Benchmark for wurtz-kesterite Ag2ZnSiS4

### Band gap
| source | value | notes |
|---|---|---|
| SCAN | 2.18 eV | calculated |
| HISS | 3.58 eV | calculated |
| GW (G0W0 from r²SCAN) | 3.10 eV | calculated |
| G0W0 from r²SCAN | 3.13 eV | calculated |
| DFT (LDA) | 1.52 eV | calculated |
| HSEsol | 2.91 eV | calculated |
| DFT-r2SCAN | 2.25 eV | calculated |
| PBEsol+D3 | 1.84 eV | calculated |
| DD-PBE0 | 3.05 eV | calculated |
| DFT-HSE06 | 2.96 eV | calculated |
| mBJ | 2.95 eV | calculated |
| DFT-PBE | 1.63 eV | calculated |
| r²SCANh | 2.92 eV | calculated |
| PBEsol+D3(BJ) | 1.59 eV | calculated |
| measured | 3.28 eV | optical gap |

### Density
| source | value | notes |
|---|---|---|
| DFT-PBE | 4.25 g/cm³ | calculated |
| DFT-HSE06 | 4.29 g/cm³ | calculated |
| r²SCAN+rVV10 | 4.42 g/cm³ | calculated |
| r²SCANh | 4.35 g/cm³ | calculated |
| DFT-r2SCAN | 4.36 g/cm³ | calculated |
| HSEsol | 4.47 g/cm³ | calculated |
| DFT-PBEsol | 4.497 g/cm³ | calculated |
| measured | 4.366 g/cm³ | monoclinic, calculated from X-ray cell |